Simulation summary

According to r2SCAN, a Ga atom (bonded to 4 O; 3.98 Å from the defect) at interstitial H (charge -1; as H on metal; nearest metals Zn at 1.7 Å, Zn at 1.7 Å, Ga at 2.8 Å, Ga at 3.0 Å and Ga at 3.4 Å) in amorphous InGaZnO_x (In/Ga/Zn molar ratio 1/3/2) (remark: not checked against measurements; a learned potential made the glass; usually not the lowest form at this charge; without the cell's charged background, about 0.2 eV higher per unit of positive charge; with the core hole its sign may differ) has an initial-state chemical shift of the Ga 1s binding energy from its mean in the defect-free film of -0.03 eV and a Ga 1s BE shift (initial state only, same atom, defective minus pristine) of 0.09 eV. According to r2SCAN, interstitial O in TiSi [Pnma] (under 1 bar each of H2O and H2, if no compound forms) (remark: not checked against measurements) has a base-10 logarithm of the solid solubility of oxygen at 100 °C in atoms per matrix atom of -15.7, a base-10 logarithm of the solid solubility of oxygen at 400 °C in atoms per matrix atom of -9.6 and a base-10 logarithm of the solid solubility of oxygen at 800 °C in atoms per matrix atom of -6.7. At the harmonic transition-state theory on r²SCAN+rVV10//rev-vdW-DF2 level, the reaction MoH2Cp2* → MoH2(cyclo[CCHCHCHCH])(Cp)* + H* on Si-terminated hexagonal MoSi2(10-11) (remark: the same calculation in rev-vdW-DF2 missed its lab check on barriers) shows a log10 of the forward rate constant in s⁻¹ at 200 °C of 5.2, a log10 of the forward rate constant in s⁻¹ at 300 °C of 6.3, a log10 of the forward rate constant in s⁻¹ at 400 °C of 7.2, a log10 of the reverse rate constant in s⁻¹ at 300 °C, per site at unit coverages of -9.3 and a log10 of the reactive uptake coefficient per gas-surface collision at T = 300 °C of -0.1. According to optB88-vdW//rev-vdW-DF2, the reaction Ru(Me-amd)2(CO)2(g) + 2 [Al(CH3)2Cl]2(g) → RuAl2(s) + 2 Al(CH3)Cl2(g) + 2 CH3CHNCH3(g) + CH2NH(g) + HCN(g) + 2 CO(g) + 6 CH3(g) (Me-amd: N,N'-dimethylacetamidinate) (remark: this method missed its lab check, putting depositions too far uphill) has an electronic reaction energy ΔE_r of 16.60 eV, a ΔG at 200 °C with each gas at 1 bar of 7.73 eV, a ΔG at 300 °C with each gas at 1 bar of 6.11 eV and a ΔG at 400 °C with each gas at 1 bar of 4.51 eV. According to optB88-vdW//rev-vdW-DF2, the dissociation of adsorbed CH3OH into adsorbed CH2OH and H on F-precovered Mo(110) (10.7 F atoms per nm²) (slab cell with a surface area of 1.12 nm²) (remark: the same calculation in rev-vdW-DF2 missed its lab check on clean surfaces' barriers; the layer has a lower arrangement that the search missed; the barrier may be too high, as the path starts above the reactants' lowest state; counts from the reactant's rearranged layer; the top may be too high, as its layer is in a higher form than the reactant's; any barrier to entering the layer is left out) has a TS energy vs. gas-phase reactant of 0.18 eV. At the r2SCAN level, an O atom (bonded to 2 In and 1 Ga; 3.06 Å from the defect) at an O vacancy holding one H (charge -1; as H on metal; the missing O was bonded to 2 In, 1 Ga and 1 Zn; nearest metals In at 1.9 Å, Ga at 1.9 Å, Zn at 2.0 Å, In at 2.7 Å and Ga at 3.6 Å) in amorphous InGaZnO4 (cooled at 270 K/ps) (remark: not checked against measurements; a learned potential made the glass; it may ionize in a larger cell; metals trap two of the electrons, and in HSE06 such forms are almost never as stable as charge +1; without the cell's charged background, about 0.2 eV higher per unit of positive charge; with the core hole its sign may differ) shows an initial-state chemical shift of the O 1s binding energy from its mean in the defect-free film of -0.34 eV and an O 1s BE shift (initial state only, same atom, defective minus pristine) of -0.16 eV. At the HSE06 ΔSCF level, an Al atom (bonded to 4 O at 1.82 to 2.01 Å; 1.6 Å from the defect's centre; 1.9 Å into the amorphous Al2O3 from the interface) at an O vacancy (charge 0; 0.3 Å into the amorphous Al2O3 from the interface) in a stack of amorphous HfO2 on amorphous Al2O3 (remark: atoms' shifts narrowly missed their lab check; one small model of the interface; the frozen core made Al's shifts 12% off in test molecules) shows an Al 2p binding energy shift relative to the average inside the defect-free amorphous Al2O3 of -0.57 eV. At the r²SCAN+rVV10 level, a fully strained (unrelaxed in-plane) epitaxial Al layer on Ag(100) (film thickness of 3 monolayers) shows a WF of 4.50 eV, a shortest distance between the first layer and substrate Ag atoms of 2.80 Å, a Bader atomic charge averaged over the first layer of 0.36 e and an absolute value of the Hirshfeld-projected spin moment per atom, top layer of 0.00 μ_B. At the CCSD(T)//ωB97X-D3(BJ) level, the gas-phase dissociative ionization e⁻ + FeH(CO) → Fe(CO) + H⁺ + 2 e⁻ (remark: not checked against measurements; a ground state's spin is unsure) shows a thermodynamic threshold (T = 0 K) of 16.83 eV. At the rev-vdW-DF2 level, the dissociation step *Al(CH3)3Cl → *Al(CH3)2Cl + *CH3 on the (110) facet of IrAl terminated by both Al and Ir (remark: this method missed its lab check) shows a forward barrier E_a,fwd, referenced to the adsorbed reactant of 0.06 eV. At the r2SCAN level, an In atom (bonded to 5 O; to 6 O without the defect; 3.99 Å from the defect) at an O vacancy holding one H (charge +1; as H on metal; the missing O was bonded to 1 In and 2 Ga; nearest metals Ga at 1.7 Å, In at 2.2 Å, Ga at 2.4 Å, Ga at 2.7 Å and Ga at 3.5 Å) in amorphous In-Ga mixed oxide with a molar In-to-Ga ratio of 3:1 (remark: such values missed their lab check, which had only other elements; a learned potential made the glass) shows a ¹¹⁵In nuclear quadrupole coupling constant (C_Q) of 204 MHz and an asymmetry parameter η of the electric field gradient tensor of 0.32. According to r²SCAN + T-matrix and Boltzmann transport, N on O's site in wurtzite BeO [P63mc] (charge -1, no free-carrier scattering, 1e20 defects/cm³, averaged over directions) (remark: this method missed its lab check on dopants that give free carriers; the change in the bonds probably reaches beyond the atoms calculated) has a lattice thermal conductivity at 300 K with defect scattering from the mass difference only of 349 W/m-K.